{"compound": "La4N2S3", "space_group": "C2/c, No. 15", "system": "temperature: 600 K", "method": "r²SCAN", "single-grain lattice thermal conductivity κl (a axis, 100 nm grain) [W/(m K)]": 0.76, "phonon thermal conductivity in the b direction inside one 100 nm grain [W/(m K)]": 0.97, "lattice thermal conductivity along the c axis within a single 100 nm grain [W/(m K)]": 0.90}
{"compound": "intermetallic Fe7Co", "space_group": "R-3m, No. 166", "method": "PBEsol", "a-axis resistivity at 300 K [micro-ohm cm]": 9.6, "resistivity parallel to c at 300 K [micro-ohm cm]": 10}
{"compound": "TeO2", "space_group": "P-1, No. 2", "system": "electron carriers", "method": "HSE06 + spin-orbit coupling", "Seebeck coefficient (1e+18 cm⁻³ doping, 600 K) [μV/K]": -665, "Seebeck coefficient (1e+19 cm⁻³ doping, 600 K) [μV/K]": -467, "Seebeck coefficient (1e+20 cm⁻³ doping, 600 K) [μV/K]": -277, "Seebeck coefficient (1e+21 cm⁻³ doping, 600 K) [μV/K]": -116}
{"compound": "Sr2CoPN", "space_group": "P21/m", "method": "r²SCAN", "remark": "without LO-TO splitting", "highest phonon wavenumber at q = 0 (without LO–TO splitting) [cm^-1]": 718}